Relaxed structures from a DFT study of interstitial O near the interface of Al2SiO5 on GaN(0001)

They can include metastable forms and reference structures, such as a clean host or a free molecule. Learned potentials proposed many of the starting structures, and made any amorphous part.

A periodic cell (Al60Ga150H8N150O153Si30), relaxed in HSE06:
551
Lattice="11.037 11.47 0 -11.92 11.47 0 0.5053 -0.5656 23.5528" pbc="T T T"
N 0.993 10.106 0.042
N -8.343 12.401 0.037
N 0.451 1.675 0.069
N 2.679 3.964 0.089
N -3.421 5.56 0.102
N -1.183 7.834 0.058
N -4.27 8.622 0.085
N 7.239 8.61 0.065
N -10.493 10.147 0.055
N -2.1 10.864 0.081
N 9.373 10.874 0.096
N 3.136 12.386 0.05
N 0.023 13.132 0.072
N 2.249 15.435 0.106
N -3.84 17.021 0.082
N -1.638 19.318 0.08
N 1.854 7.079 0.251
Ga -3.464 12.193 0.491
Ga 8.005 12.189 0.523
Ga -6.548 12.979 0.501
Ga 4.931 12.961 0.512
Ga -4.356 15.202 0.537
Ga 3.185 19.012 0.544
Ga -0.815 3.018 0.64
Ga -1.615 6.017 0.621
Ga -4.799 6.834 0.641
Ga 3.72 7.558 0.623
Ga 5.844 9.842 0.562
Ga -5.652 9.851 0.583
Ga 2.805 10.544 0.6
Ga -8.673 10.564 0.604
Ga -1.243 14.471 0.642
Ga 7.115 15.207 0.561
Ga -7.425 15.996 0.581
Ga 4.057 15.991 0.598
Ga 0.975 16.771 0.643
Ga -2.043 17.475 0.622
Ga -5.21 18.294 0.632
Ga 1.389 5.232 0.711
Ga -2.545 9.067 0.714
Ga -11.821 11.389 0.726
Ga -0.327 11.374 0.71
Ga -9.688 13.661 0.692
Ga 1.796 13.661 0.702
Ga 0.143 19.808 0.668
Ga -2.982 20.555 0.738
Ga 0.51 8.389 0.798
N -3.89 3.741 2.528
N -7.869 7.567 2.542
N -5.646 9.89 2.544
N 5.839 9.881 2.533
N -3.454 12.159 2.478
N 8.022 12.157 2.499
N -6.531 12.923 2.481
N 4.948 12.915 2.492
N -4.327 15.211 2.51
N -0.8 2.987 2.592
N 1.416 5.278 2.644
N -1.66 6.044 2.586
N -4.766 6.814 2.597
N 3.633 7.564 2.593
N -2.541 9.099 2.639
N -8.729 10.623 2.564
N 2.749 10.612 2.568
N -11.831 11.384 2.643
N -0.349 11.381 2.635
N -9.634 13.665 2.618
N 1.845 13.663 2.625
N -1.239 14.452 2.591
N -7.418 15.973 2.556
N 4.062 15.972 2.566
N 0.982 16.768 2.593
N -2.096 17.511 2.577
N -5.198 18.278 2.589
N 0.116 19.808 2.599
N 0.528 8.357 2.705
N -2.976 20.571 2.651
Ga 0.519 1.708 3.249
Ga -2.577 2.47 3.178
Ga 2.752 3.99 3.22
Ga -0.356 4.766 3.241
Ga -3.443 5.527 3.188
Ga -6.542 6.293 3.18
Ga 4.954 6.282 3.199
Ga -4.333 8.6 3.206
Ga 7.151 8.595 3.208
Ga -7.409 9.344 3.185
Ga 4.079 9.351 3.206
Ga -10.481 10.121 3.242
Ga -2.133 10.897 3.221
Ga 9.346 10.899 3.234
Ga -5.21 11.665 3.171
Ga 6.266 11.656 3.179
Ga -8.281 12.398 3.199
Ga 3.196 12.394 3.203
Ga 0.077 13.173 3.249
Ga -3.016 13.938 3.17
Ga -6.091 14.703 3.161
Ga 5.383 14.7 3.17
Ga 2.303 15.468 3.202
Ga -0.781 16.236 3.216
Ga -3.874 16.993 3.182
Ga 1.438 18.536 3.24
Ga -1.648 19.287 3.238
Ga 1.877 7.065 3.255
Ga -1.237 7.816 3.278
Ga 0.997 10.138 3.281
N -2.56 2.464 5.135
N -3.438 5.524 5.147
N -6.538 6.293 5.139
N -7.412 9.353 5.148
N -5.201 11.655 5.134
N 6.274 11.652 5.139
N -2.998 13.934 5.128
N -6.086 14.702 5.121
N 5.387 14.7 5.129
N -3.871 16.994 5.141
N 0.534 1.698 5.195
N 2.746 3.986 5.171
N -0.346 4.758 5.181
N 4.951 6.286 5.151
N 1.867 7.062 5.199
N -1.226 7.827 5.214
N -4.328 8.598 5.162
N 7.154 8.594 5.161
N 4.07 9.356 5.163
N -10.493 10.124 5.188
N 0.987 10.133 5.218
N -2.116 10.891 5.171
N 9.362 10.891 5.177
N -8.289 12.403 5.157
N 3.186 12.401 5.162
N 0.092 13.167 5.197
N 2.298 15.459 5.16
N -0.778 16.23 5.162
N 1.425 18.535 5.185
N -1.653 19.3 5.183
Ga 0.092 -0.088 5.829
Ga 2.308 2.206 5.812
Ga -0.798 2.974 5.792
Ga -3.887 3.736 5.768
Ga 4.513 4.506 5.781
Ga 1.428 5.269 5.798
Ga -1.673 6.033 5.793
Ga -4.776 6.802 5.768
Ga 6.713 6.8 5.771
Ga -7.838 7.571 5.8
Ga 3.644 7.567 5.802
Ga 0.55 8.344 5.833
Ga -2.565 9.105 5.806
Ga 8.923 9.099 5.795
Ga -5.655 9.869 5.789
Ga 5.83 9.867 5.797
Ga -8.725 10.621 5.819
Ga 2.756 10.624 5.838
Ga -0.354 11.387 5.84
Ga -3.438 12.162 5.792
Ga 8.036 12.161 5.794
Ga -6.528 12.927 5.775
Ga 4.946 12.926 5.78
Ga 1.865 13.68 5.811
Ga -1.236 14.449 5.785
Ga -4.322 15.207 5.762
Ga 4.065 15.981 5.773
Ga 0.989 16.743 5.795
Ga -2.102 17.507 5.776
Ga 0.113 19.815 5.827
N -0.786 2.971 7.739
N -3.883 3.731 7.721
N 4.504 4.508 7.731
N 1.431 5.271 7.744
N -1.655 6.034 7.73
N -4.779 6.798 7.718
N 6.708 6.798 7.72
N -7.835 7.569 7.747
N 3.645 7.562 7.745
N 8.928 9.093 7.748
N -5.658 9.87 7.745
N 5.825 9.868 7.748
N -3.422 12.159 7.743
N 8.05 12.157 7.742
N -6.534 12.933 7.723
N 4.936 12.932 7.727
N -1.224 14.449 7.736
N -4.316 15.204 7.715
N 4.059 15.983 7.725
N 0.994 16.747 7.742
N -2.088 17.51 7.718
N 0.085 -0.095 7.793
N 2.303 2.201 7.778
N 0.564 8.357 7.786
N -2.554 9.097 7.756
N -8.731 10.619 7.783
N 2.748 10.615 7.797
N -0.357 11.377 7.802
N 1.861 13.674 7.781
N 0.126 19.831 7.779
Ga -3.436 5.532 8.308
Ga -5.202 11.665 8.34
Ga 6.27 11.667 8.342
Ga -3.866 17.004 8.304
Ga 0.522 1.695 8.39
Ga -2.548 2.472 8.371
Ga 2.749 4.001 8.383
Ga -0.332 4.754 8.352
Ga -6.538 6.282 8.398
Ga 4.947 6.281 8.394
Ga 1.888 7.054 8.381
Ga -1.209 7.822 8.36
Ga -4.33 8.579 8.358
Ga 7.154 8.581 8.361
Ga -7.415 9.333 8.431
Ga 4.07 9.324 8.429
Ga -2.131 10.868 8.427
Ga 9.344 10.868 8.417
Ga -8.276 12.396 8.401
Ga 3.197 12.394 8.412
Ga 0.08 13.17 8.392
Ga -2.983 13.946 8.37
Ga -6.092 14.717 8.356
Ga 5.376 14.718 8.36
Ga 2.31 15.476 8.388
Ga -0.768 16.231 8.352
Ga 1.446 18.531 8.385
Ga -1.645 19.297 8.359
Ga -10.488 10.142 8.466
Ga 0.988 10.137 8.471
N -3.412 5.543 10.233
N -3.84 17.016 10.229
N -2.532 2.487 10.329
N -0.319 4.744 10.299
N 4.946 6.257 10.349
N 1.896 7.044 10.311
N -1.172 7.803 10.295
N -4.339 8.564 10.296
N 7.141 8.567 10.3
N -5.2 11.692 10.265
N 6.263 11.697 10.262
N -2.966 13.961 10.332
N -6.093 14.734 10.302
N 5.368 14.734 10.306
N -0.749 16.227 10.303
N 1.455 18.529 10.316
N -1.608 19.286 10.296
N 0.509 1.69 10.354
N 2.737 3.999 10.351
N -6.543 6.259 10.357
N -7.417 9.309 10.392
N 4.071 9.288 10.38
N -2.163 10.852 10.407
N 9.303 10.857 10.394
N -8.268 12.395 10.366
N 3.195 12.384 10.38
N 0.063 13.164 10.355
N 2.3 15.477 10.356
N -10.495 10.179 10.477
N 0.978 10.166 10.484
Ga -3.884 3.787 10.847
Ga -1.653 6.03 10.842
Ga -2.084 17.513 10.844
Ga 2.294 2.2 10.877
Ga 1.422 5.291 10.939
Ga -4.764 6.774 10.886
Ga 6.724 6.775 10.882
Ga 0.582 8.315 10.926
Ga -5.632 9.881 10.887
Ga 5.843 9.883 10.896
Ga -6.502 12.936 10.924
Ga 4.959 12.936 10.936
Ga 1.847 13.677 10.88
Ga -4.313 15.267 10.854
Ga 0.994 16.775 10.948
Ga 0.144 19.802 10.937
Ga -0.78 2.996 10.968
Ga 4.501 4.504 11.01
Ga -2.57 9.009 10.993
Ga 8.909 9.018 10.993
Ga -0.428 11.408 11.043
Ga 11.04 11.403 11.029
Ga -3.47 12.182 10.951
Ga 7.99 12.183 10.954
Ga -1.216 14.48 10.972
Ga 4.057 15.976 11.042
Ga -7.842 7.524 11.105
Ga 3.636 7.508 11.101
Ga -8.665 10.614 11.114
Ga 2.816 10.586 11.104
H -2.467 8.617 12.472
H -2.897 20.115 12.476
O -5.484 10.306 12.607
O 6.019 10.369 12.599
O 2.265 2.047 12.745
O -3.917 3.822 12.692
O -1.699 5.645 12.683
O -4.64 6.401 12.673
O 0.971 8.159 12.73
O 1.79 13.58 12.739
O -4.321 15.301 12.705
O -2.113 17.15 12.689
O -5.058 17.873 12.666
O 0.55 19.71 12.74
O 1.149 5.43 12.833
O -3.553 12.543 12.82
O 7.898 12.564 12.818
O -6.426 13.281 12.789
O 5.005 13.294 12.794
O 0.755 16.949 12.847
O -0.399 0.364 12.874
O -0.365 3.131 12.874
O 4.178 4.146 12.87
O 3.554 7.019 12.872
O 3.309 10.427 12.866
O -8.192 10.648 12.897
O -0.817 11.854 12.898
O -0.807 14.644 12.876
O 3.717 15.64 12.916
O 3.133 18.57 12.887
Al -4.77 13.729 13.406
Al 6.662 13.731 13.414
Al 0.625 1.744 13.495
Al -0.364 4.803 13.478
Al -3.296 5.417 13.488
Al 0.18 13.264 13.511
Al -0.763 16.32 13.475
Al -3.704 16.912 13.504
Al -8.017 13.71 13.556
Al 3.417 13.711 13.6
Al 2.128 6.613 13.748
Al 1.731 18.131 13.788
Al -2.396 11.644 13.873
Al 9.064 11.667 13.861
O -3.316 10.079 13.976
O 8.155 10.102 13.985
Si -5 10.055 14.079
Si 6.47 10.092 14.081
Si 0.566 8.792 14.158
Si 0.143 20.319 14.178
Al -5.113 7.031 14.281
Al 6.376 7.062 14.261
Si 4.298 4.771 14.391
O -0.969 8.862 14.445
O 1.357 10.164 14.431
Si 2.88 10.787 14.358
Si -8.593 10.87 14.423
Si 3.84 16.23 14.449
O -10.096 10.213 14.486
O -1.397 20.381 14.451
O -3.338 7.027 14.601
O -5.507 8.637 14.633
O 5.953 8.663 14.589
O 2.991 12.355 14.614
O -3.773 18.526 14.592
O 5.538 5.644 14.808
Al -2.627 8.621 14.823
Al 8.863 8.649 14.819
O -8.389 12.45 14.762
O 5.124 17.062 14.841
O -2.748 4.477 14.867
O -3.142 15.993 14.898
O 2.897 5.385 15.025
O 1.157 7.498 15.039
O 0.821 1.607 15.144
O -4.69 13.847 15.079
O 6.641 13.888 15.084
O -7.71 14.719 15.069
O 3.637 14.72 15.133
O 2.522 16.992 15.102
O 0.738 19.023 15.055
O -5.393 11.16 15.151
O 6.064 11.194 15.157
O 0.347 13.223 15.185
O -0.695 16.747 15.241
O -0.326 5.223 15.253
O 9.238 12.263 15.429
O -2.157 12.189 15.459
O -7.885 10.31 15.845
O 3.581 10.295 15.815
Si -1.758 4.746 16.035
Si -2.105 16.261 16.029
Al 0.099 6.716 16.387
O -2.831 9.24 16.389
O 8.617 9.232 16.39
Al -0.32 18.27 16.416
Al -8.045 13.68 16.549
Al -6.228 11.017 16.649
Al 5.193 11.097 16.638
Al 0.644 12.313 16.556
Si -5.134 13.897 16.568
Si 6.226 13.91 16.583
Al 1.164 1.029 16.672
Al 2.584 4.764 16.798
O 0.78 10.599 16.844
O -6.45 12.909 16.819
O 4.857 12.999 16.835
Al 3.19 13.901 16.762
O -1.485 3.373 16.894
O -10.647 10.729 16.949
O -1.766 14.889 16.863
O 1.484 3.395 16.966
O -1.792 6.095 16.972
Al -2.371 12.755 17.019
Al 9.008 12.755 17.007
O 1.353 14.999 16.985
Al 2.349 16.544 16.975
O -2.153 17.625 16.953
O -5.368 15.335 17.189
O 1.528 6.112 17.269
O -0.257 8.125 17.35
O -9.105 12.508 17.337
O 2.261 12.467 17.293
O 6.179 15.352 17.25
O -0.713 19.718 17.309
Al -8.783 10.68 17.403
Al 2.685 10.659 17.356
O 1.028 17.685 17.416
O 7.307 13.053 17.536
O 3.914 3.781 17.593
O 4.052 6.759 17.556
O -4.044 13.12 17.555
O -4.773 6.784 17.748
O 6.547 10.116 17.748
Al -0.187 14.725 17.709
O 3.583 15.386 17.745
O 3.449 18.102 17.711
Al 0.032 3.229 17.82
O 6.804 6.793 17.771
Si -3.294 9.68 17.813
Si 8.155 9.688 17.808
O -4.904 10.118 17.763
O -0.225 1.395 17.923
Si 0.439 9.411 17.914
O -0.603 12.859 17.874
Si -0.016 20.969 17.945
O 2.075 9.048 18.074
Al -3.054 6.721 18.244
Al 2.515 7.315 18.169
O -9.433 9.089 18.181
O -7.217 10.791 18.203
O 4.235 10.803 18.196
O -2.508 11.164 18.221
O 8.927 11.181 18.2
Al -3.413 18.228 18.242
Si -6.158 6.907 18.541
Si 5.383 6.929 18.496
Al -6.466 15.524 18.524
Al 1.969 18.826 18.455
Al 5.126 15.563 18.613
O -2.998 8.432 18.796
O 8.516 8.469 18.814
Al -6.004 10.067 19.23
Al 5.467 10.072 19.218
O -0.176 10.174 19.161
O -0.564 15.542 19.196
O -0.681 21.664 19.208
O -0.25 4.082 19.28
O -2.717 5.321 19.321
O -6.491 8.316 19.287
O 5.062 8.31 19.332
Al -1.125 11.584 19.256
Al 10.287 11.601 19.261
O -3.014 16.804 19.272
Al -4.391 13.226 19.401
Al 7.054 13.189 19.39
O -2.388 2.554 19.499
O 5.335 5.566 19.477
O -2.761 14.036 19.516
O -5.761 14.293 19.608
O 4.937 17.066 19.566
O 5.721 14.278 19.659
Si -2.122 15.567 19.683
Si -1.813 4.104 19.767
O 2.093 6.903 19.755
O 6.67 11.523 19.949
O -4.836 11.559 19.958
O 1.625 18.439 20.054
O -0.828 0.886 20.91
O -1.227 12.361 20.889
Si 2.539 6.34 21.129
O -6.144 10.043 21.089
O 5.351 10.052 21.099
O 2.296 4.745 21.244
O -0.05 5.93 21.223
O 1.373 2.591 21.326
O 2.939 9.063 21.267
O -10.198 11.112 21.322
O 1.272 11.057 21.341
O -4.29 13.446 21.339
O 0.977 14.026 21.334
O -1.779 15.298 21.313
O 1.884 16.191 21.323
O -2.52 18.777 21.322
O -1.47 3.767 21.375
O -2.144 7.4 21.362
O -5.159 7.509 21.384
O 6.381 7.488 21.365
O 0.214 8.626 21.402
O -8.561 9.063 21.375
O -3.472 9.88 21.355
O 8.04 9.862 21.369
O 7.156 13.384 21.375
O 4.143 14.038 21.443
O -7.342 14.155 21.406
Al 0.376 4.258 21.535
Al -5.832 5.879 21.529
Al 5.707 5.875 21.503
O 4.089 6.657 21.455
Al -6.886 8.447 21.547
Al 4.614 8.454 21.496
Si -4.748 10.83 21.487
Si 6.756 10.814 21.49
Al -2.491 13.619 21.509
Si -5.705 14.421 21.498
Si 5.762 14.383 21.54
O -5.206 15.949 21.474
O 6.206 15.929 21.519
O -0.126 17.508 21.498
Si 1.95 17.825 21.504
O 3.587 18.157 21.519
O -0.21 20.125 21.473
Al -2.102 2.097 21.555
Al 0.031 15.697 21.593
Al 7.944 8.146 21.721
Al -3.598 8.176 21.748
Al 0.801 1.005 21.766
Al 3.004 3.233 21.796
Si -0.625 7.289 21.818
Si 1.517 9.527 21.799
Si -9.968 9.607 21.833
Al 0.391 12.443 21.769
Al 2.6 14.668 21.816
Si -1.037 18.792 21.88
O 1.865 6.93 22.51
H -2.941 5.004 22.636
H -1.583 10.214 22.617
H 9.876 10.234 22.631
H -7.893 11.829 22.572
H 3.59 11.823 22.584
H -3.367 16.473 22.617
N -4.758 11.144 23.264
N 6.731 11.127 23.272
N -2.462 13.4 23.414
N -5.623 14.174 23.41
N 5.856 14.16 23.443
N 1.866 17.996 23.385
N -2.038 1.92 23.452
N 0.204 4.194 23.507
N -6.017 5.721 23.548
N 5.491 5.721 23.529
N -6.865 8.75 23.511
N 4.625 8.736 23.486
N -0.227 15.641 23.53
